Calculated properties

HSE06 run on orthorhombic BaCo₂N₂Pd₂Sr₃ [Fmmm], +1% biaxial strain in the (010) plane finished: N(E) within ~0.2 eV of EF = 0.311 states/eV per atom, strain energy per atom = 2.504 meV per atom, average in-plane normal stress (+ tensile, − compressive) = 1.901 GPa
r2SCAN+rVV10 run on Zr3NiO [Cmcm], +0.75% biaxial strain in the (010) plane finished: atomic volume = 16.0 Å³ per atom